crystal; space group; system; method; remark; result
an adlayer of NiCp on Ni/Si-terminated NiSi(111); -; 1.54 nm² cell; RPBE//rev-vdW-DF2; not checked against measurements; "average formation energy per adsorbate at a coverage of 0.6 nm⁻², relative to bulk Ni and gas-phase CH4 and H2 5.35 eV; average formation energy per adsorbate at a coverage of 1.3 nm⁻², relative to bulk Ni and gas-phase CH4 and H2 5.40 eV; average formation energy per adsorbate at a coverage of 1.9 nm⁻², relative to bulk Ni and gas-phase CH4 and H2 5.48 eV; average formation energy per adsorbate at a coverage of 2.6 nm⁻², relative to bulk Ni and gas-phase CH4 and H2 5.53 eV; average formation energy per adsorbate at a coverage of 3.2 nm⁻², relative to bulk Ni and gas-phase CH4 and H2 5.96 eV; average formation energy per adsorbate at a coverage of 3.9 nm⁻², relative to bulk Ni and gas-phase CH4 and H2 6.30 eV"
aqueous half-reaction [Ru(HO2)(H2O)5]³⁺ + e⁻ ⇌ [Ru(HO2)(H2O)5]²⁺; -; ligand, in any protonation state: peroxide; ωB97M-V/C-PCM//B3LYP-D4 with no outer waters and a literature proton hydration energy; "the same calculation in ωB97M-V/SMD missed its lab check; a structure keeps a stray imaginary mode; a ligand is largely a radical, so the oxidation state is only formal"; standard reduction potential on the SHE scale 2.81 V
fluorosilicate glass (SiOF) with 7% F (modelled as Si36F8O68); -; reaction Si-O + H2O → Si-OH + H-O of one molecule with one Si-O bond, at one 1.62 Å bond picked as typical, with the attacked Si bonded to 4 O, and the leaving O to 2 Si at an angle of 150° to the bond; PBE0-D3(BJ) on r2SCAN+rVV10 geometries; the glass is a bond-switching model; "theoretical gamma-point energy gap of the simulation cell before exposure to the molecule 8.47 eV; theoretical Γ-point electronic gap of the cell in the initial state (molecule in place, not yet reacted) 7.64 eV; theoretical electronic gap of the cell at k = 0 in the transition state (TS) 8.03 eV; theoretical cell bandgap at the Γ point after the reaction 8.10 eV"
aqueous Si-Sn oxidation by CH3CO3H (SiGeSn cluster model: Si(OH)3-SnH3); -; stepwise oxidative pathway, 1 M etchant, 3 added explicit waters; PBE0-D3(BJ)/SMD//B3LYP-D4; this method missed its lab check; "overall free-energy barrier ΔG‡ (25 °C, largest climb from the reactants or any earlier minimum) 67.0 kJ/mol; lg(k/s⁻¹) per bond from Eyring theory at 25 °C and c(etchant) = 1 mol/L 1.1"
amorphous Al2O3 with 7.2 OH per nm²; -; "reaction [C4H12NSi]* + Mo(CO)6 → [C4H12NSi]Mo(CO)5* + CO at a full inhibitor layer of bis(dimethylamino)dimethylsilane (bound by SiMe2(NMe2)2 + H* → SiC4H12N* + C2H7N; 1.8 per nm²), 1.11 nm² cell"; r2SCAN+rVV10; "an unconfirmed saddle; one patch of a glass that a learned potential made; the slab has a lower form"; "Mo–N distance between the reacting atoms in the transition state 3.02 Å; Mo–C distance between the reacting atoms in the transition state 2.82 Å"
short-circuited Au/BaTiO3/Au heterostructure (tetragonal P4mm film, all layers (001)-oriented); -; 16 cation planes thick, ending in TiO2 below and BaO above, fcc Au strained to fit the film, abrupt single-domain model, polarized toward the top interface, at the interface that the polarization points toward; r2SCAN+rVV10; not checked against measurements; "distance between the film's outermost cation plane and the first electrode plane 3.20 Å; buckling of the interfacial electrode plane 0.13 Å; areal Bader charge density of the nearer half of the electrode -1.74 e/nm²; mean Bader charge on the outermost oxygen atoms of the film -1.24 e; z(outermost O) − z(outermost cations) in the film (z pointing outward) -0.16 Å"
gaseous GaBr2⁻; -; anion of: gallium dibromide; ωB97M-V//ωB97X-D3(BJ); -; ground-state multiplicity 1
quartz (SiO2); P3221, trigonal; nearest-neighbor C_Si–Cu_i pair, charge 0, spin 1/2, about C2 symmetry, nucleus: Si with 4 O at 1.59 to 1.67 Å, 3.76 Å from the atom with the most spin, mean of 2 alike; PBEsol on HSE06 geometries; -; integrated spin magnetization in the atom's Voronoi volume 0.001 electrons
Si-I; -; nearest-neighbor Zn_Si–Zn_Si pair, paramagnetic S = 1/2 center, net charge -1, roughly C2h geometry; r2SCAN on HSE06 geometries; probably depends on the cell's size; "total net spin on silicon atoms 0.89 electrons; total net spin on zinc atoms 0.11 electrons"
one In atom on free-standing pristine monolayer 1T-HfSe2; -; -; r2SCAN+rVV10; "not checked against measurements; may not be converged"; Eb for penetration through the sheet, from the landing site 4.72 eV
amorphous In-Ga-Zn oxide (In:Ga:Zn = 2:2:1); -; "In atom (neighbours O at 2.07, 2.08, 2.11, 2.22, 2.34 and 2.62 Å; nearest metal In at 3.24 Å), defect-free, quenched sample 4"; HSE06 ΔSCF on r2SCAN geometries; "not checked against measurements; a learned potential made the glass"; In 3d core-level binding energy shift relative to the In average in the defect-free film 0.15 eV
cubic Ge; Fd-3m, cubic; Sb_Ge at the 30° Shockley partial, Burgers vector 1/6⟨112⟩, line along ⟨110⟩, glide plane (111), core structure: glide set, with its core atoms paired along the line, one defect per 16.1 Å of line; r2SCAN meta-GGA; -; "d_min(Sb–X) in bulk, X = any neighboring atom, charge state +1 2.63 Å; Löwdin atomic charge on Sb in the bulk (q = +1) 0.37 e"
rearranged NiHF⁺ → NiF⁺ + H (gas phase); -; -; ωB97M-V//ωB97X-D3(BJ); not checked against measurements; dissociation energy (T = 0 K) 4.05 eV
isolated slab with 5 metal-atom layers built from bulk ferroelectric Pca21 Hf0.5Zr0.5O2 in the (101) orientation; -; polar axis along c, alternating Hf and Zr planes, clean surfaces; HSE06 on r2SCAN+rVV10 geometries; not checked against measurements; relative energy of the parent bulk polymorph, referenced to bulk monoclinic P21/c 66.5 meV per cation
gaseous VO(NH2)3; -; name: triamidooxovanadium; ωB97X-D3(BJ); -; "r(V-O) 1.555 Å; distance between the central V atom and a coordinating N atom 1.841 Å; angle subtended at V by two N atoms 110 deg; θ(N–V–O) 109 deg"
reduced-density amorphous InGaZnO4 (ρ = 4.75 g cm⁻³); -; "Ga atom (neighbours O at 1.82, 1.83 and 1.88 Å; nearest metal In at 3.12 Å; 1.8 Å from the defect) with the most spin in its sphere at an O vacancy holding one H (charge 0; as H on metal; the missing O was bonded to 2 In and 1 Ga; nearest metals Ga at 1.8 Å, In at 2.2 Å, In at 2.4 Å, Ga at 3.3 Å and Zn at 3.3 Å)"; LAK on r2SCAN geometries; "not checked against measurements; a learned potential made the glass; it may ionize in a larger cell; the isotropic part lacks core polarization; this form is never the stable one in HSE06"; "isotropic hyperfine coupling a_iso of gallium-69 2286 MHz; smallest-magnitude ⁶⁹Ga A-tensor principal value 2227 MHz; intermediate-magnitude principal value of the ⁶⁹Ga hyperfine tensor 2230 MHz; ⁶⁹Ga hyperfine principal value (largest in magnitude) 2400 MHz"
cubic Zr3Al; Pm-3m, cubic; Vac_Al defect; r2SCAN + dilute-defect thermodynamics; not checked against measurements; effective E_f of the defect in stoichiometric material at low T 2.37 eV
otherwise clean Si(001)-2×1, with one C atom just under the site; -; "reaction SiH3* → SiH2* + H* (decomposition of an adsorbed fragment; the group's H moves to a surface Si atom that is three or more bonds from its site, and its Si atom bonds to a surface Si atom that is two bonds from its site) at the two atoms of one dimer (Si-SiH3 and Si-H), 2.36 nm² cell"; rev-vdW-DF2//r2SCAN+rVV10; not checked against measurements; ΔEr to the product at the lowest-energy site found -1.27 eV
gas-phase electron-impact dissociative ionization B(O)H + e⁻ → H⁺ + BO + 2e⁻; -; -; PBE0-D3(BJ)//ωB97X-D3(BJ); not checked against measurements; thermochemical threshold at 0 K 18.27 eV
gas-phase reaction AlH(CH3)2 → Al(CH2)(CH3) + H2; -; -; transition-state theory on ωB97M(2)//PBE0-D3(BJ) with Lindemann falloff; the same calculation in ωB97M-V missed its lab check on main-group rates; log10(k/s⁻¹) at 300 °C and 100 Pa N2 -14.3
gaseous VOCl3⁺; -; doublet, cation of: trichlorooxovanadium; ωB97X-D3(BJ); -; "r(V-O) 1.515 Å; shortest V–Cl bond length (central atom to ligand) 2.070 Å; center-to-ligand d_max(V–Cl) 2.196 Å; Cl-V-Cl bond angle (min.) 76 deg; largest Cl–V–Cl bond angle 121 deg; smallest chlorine–vanadium–oxygen angle 111 deg"
substitutional F on the O site in amorphous In-Ga-O (In:Ga = 2:1); -; O site with Ga–O = 1.81 Å and In–O = 2.14, 2.28 Å before defect formation; DD-PBE0; "a learned potential made the glass; not checked against measurements; one site in one model"; "reaction energy ΔE for V_O (charge 0) + ½F2 → filled site (charge +1) with EF at the conduction band minimum (negative if favourable) -4.48 eV; reaction energy ΔE for V_O (charge +2) + ½F2 → filled site (charge +1) with EF at the conduction band minimum (negative if favourable) -4.27 eV"
TiN(100) (clean surface); -; reaction CF3COOH → O2CCF3* + H* (with the H going to the surface's N), supercell area of 1.16 nm²; RPBE//r2SCAN+rVV10; not checked against measurements; adsorbed-product state energy with respect to the isolated reactants -0.94 eV
antipolar orthorhombic (Pbca) HfO2 doped with 3.12 cat.% Ca, charge-compensated by oxygen vacancies on 1.56% of the O sites; -; lattice-matched to the polar phase's (111) plane under -1% biaxial strain, own minimum-energy orientation, cation disorder from a single Hf31CaO63 SQS; r2SCAN meta-GGA; not checked against measurements; "shortest lattice parameter of the pseudocubic cell 5.001 Å; pseudocubic lattice parameter bpc, with apc ≤ bpc ≤ cpc 5.066 Å; maximum pseudocubic lattice parameter 5.224 Å"
2H-MoS2; P63/mmc, hexagonal; Te_S defect, best-case growth conditions for incorporation, μ_Te = -0.35 eV and μ_S = -1.39 eV with the elemental standard states as zero; r2SCAN+rVV10 with HSE06 band edges; "not converged with the cell's size; not checked against measurements"; "defect formation energy at the valence band maximum (q = 0) 0.21 eV; formation energy with the Fermi level at midgap 0.21 eV"
the reaction CNH2* → NH2* + C* on Ni(111); -; -; r2SCAN+rVV10//rev-vdW-DF2; not checked against measurements; reaction energy for separately adsorbed reactants and products 0.49 eV
gas-phase ion-pair formation e⁻ + B(OEt)3 → B(OEt)2⁺ + OEt⁻ + e⁻; -; -; B2GP-PLYP-D3(BJ)//ωB97X-D3(BJ); not checked against measurements; thermochemical threshold at 0 K 9.76 eV
the reaction CH3C(C)CH3* + O* → CH3C(C)CH2* + OH* on Ru(0001); -; -; harmonic transition-state theory on RPBE//rev-vdW-DF2; -; "log10 k_fwd (s⁻¹ per site, unit coverages) at 200 °C 0.3; log10 k_fwd (s⁻¹ per site, unit coverages) at 300 °C 2.5; log10 k_fwd (s⁻¹ per site, unit coverages) at 400 °C 4.1; log10(k_rev/s⁻¹) at 300 °C, per site at unit coverages 7.7"
gaseous Sn(SiH3)3⁺; -; singlet, cation of: tris(silyl)tin; ωB97X-D3(BJ); -; "Hirshfeld charge of the tin atom 0.46 e; Hirshfeld charge on each silyl ligand 0.18 e"
substitutional C at the Ta site 0.8 Å below the Si-terminated TaSi2(10-12) surface; -; C moves off-site on relaxation; RPBE on rescaled rev-vdW-DF2 geometries; "the same calculation in rev-vdW-DF2 missed its lab check on pure metals; metastable, as a structure with a displaced host atom lies over 1 eV lower; reference state: a host atom moved far off its site; reference state: metastable, as the impurity lies lower away from the site"; segregation energy ΔE_seg referenced to a like site 4.2 Å beneath the surface (negative values favour this site) -1.37 eV
orthorhombic TiSi; Pnma, orthorhombic; isolated [010] wire in vacuum, 0.56 nm in diameter,, 6 atoms/cell, cell formula Ti3Si3; r2SCAN meta-GGA; "this method missed its lab check on elements' work functions; magnetic here, unlike the bulk, perhaps spuriously"; Φ 3.87 eV
amorphous HfO2 surface with an OH density of 6.7 nm⁻²; -; "reaction O-[C4H12NSi]* + Hf(MeCp)2Me2 → O-Hf(MeCp)2Me* + [C4H12NSi]Me (Hf(MeCp)2Me2 = dimethylbis(methylcyclopentadienyl)hafnium) at a full inhibitor layer of bis(dimethylamino)dimethylsilane (bound by SiMe2(NMe2)2 + H* → SiC4H12N* + C2H7N; 1.7 per nm²), surface cell area 1.19 nm², p = 10 Pa"; transition-state theory on r2SCAN+rVV10; "not checked against measurements; crowded by its periodic images; from a constrained structure, not a true saddle; one patch of a glass that a learned potential made; other bonds change too; the final products' energy is unknown; with estimated vibrations"; "log10 of the site-normalized net reaction rate in s⁻¹ at 150 °C, with competing channels neglected -39.8; log10 of the site-normalized net reaction rate in s⁻¹ at 250 °C, with competing channels neglected -32.8; log10 of the site-normalized net reaction rate in s⁻¹ at 350 °C, with competing channels neglected -28.0"